Calculated properties

monoclinic Ta3Ge5Si(001) (C2), 6.8 Å film by DFT-PBE → work function 4.33 eV
niobium disilicide, (0001)-oriented slab, about 9 Å thick, with Mo for the outermost Nb by DFT (LDA) → work function 4.64 eV